Computed values

With r²SCAN+rVV10, we obtain for the (100) VCr$_{8}$ surface (space group I4/mmm, tetragonal) (film thickness 8.5 Å) (remark: doubtful: it includes the strain energy of another functional's geometry) a surface energy per unit area of 4.4 J/m2.

With SG4, we obtain for the (10$\bar{1}$1) MgNi$_{2}$In$_{4}$ surface (space group R$\bar{3}$m, rhombohedral) (film thickness 11.1 Å) a N(E) within ~0.2 eV of E$_{F}$ of 0.561 states/eV per atom.

Calculations on Cd substituting for In in Ag2In2SSe3 (space group C2) (1 in 8) with DFT-HSE06 yield a computed largest eigenvalue gap in the neighborhood of the Fermi level of 1.066 eV and a computed E$_{LUMO}$ − E$_{HOMO}$ of 0.000 eV.

Calculations on Sc$_{6}$CuTeSe (space group P$\bar{6}$, hexagonal) with DFT (LDA) yield a N(E) within ~0.4 eV of E$_{F}$ of 1.185 states/eV per atom.

Calculations on a substitutional Cd impurity at the Al site ($\mathrm{Cd_{Al}}$) (next to 6 Al, 2 Fe and 4 La) in LaFeAl$_{4}$ (space group Pmma, orthorhombic) (1 out of 16) with r²SCAN+SOC yield a N(E) within ~0.4 eV of E$_{F}$ of 0.599 states/eV per atom.

With PET-OMat-S (machine-learned potential), we obtain for Co$_{2}$VSiGe (space group Cmcm, orthorhombic) a G$_{H}$ of 32.85 GPa, a VRH Young's modulus of 92.53 GPa, a largest normal-mode wavenumber at the simulation cell's Brillouin-zone center of 479.6 1/cm, a mixing enthalpy with respect to I4/mmm Co$_{2}$VSi$_{2}$ and I4/mmm Co$_{2}$VGe$_{2}$ of 4.795 meV per atom, a VRH Poisson's ratio of 0.408 and an aggregate compressional wave velocity V$_{P}$ of 5.573 km/s.

With N12, we obtain for a freestanding sheet of YFBr$_{2}$ (space group P6$_{3}$/mmc, hexagonal) (2-layer) an ionisation energy of 7.3 eV.

With DFT-HSE06, we obtain for the (110) HfPd$_{5}$In$_{4}$ surface (space group P4/mmm, tetragonal) (film thickness 9.4 Å) (remark: doubtful: it includes the strain energy of another functional's geometry) a surface energy per unit area of 1.0 J/m2.

Calculations on the (100) surface of CaTi2Ir2 (space group I4/mmm) (6.3 Å film) with r²SCAN+SOC yield a work function φ of 3.8 eV.

Calculations on the (11-20) surface of RbBiF6 (space group R-3) (11.7 Å film) with HISS (remark: doubtful: it includes the strain energy of another functional's geometry) yield a surface energy per unit area of 0.1 J/m2.

With HSEsol, we obtain for a neutral Cu interstitial in In3Al5P6Sb2 (space group Cm) (48-atom cell) (remark: doubtful: a label or description may not fit the structure that was computed) a N(E) within ~0.4 eV of E$_{F}$ of 0.050 states/eV per atom.

Calculations on a substitutional P impurity at the B site ($\mathrm{P_{B}}$) in Pd$_{2}$B (space group Pnnm, orthorhombic) (1 out of 8) with r²SCAN+SOC yield a N(E) within ~0.4 eV of E$_{F}$ of 0.237 states/eV per atom.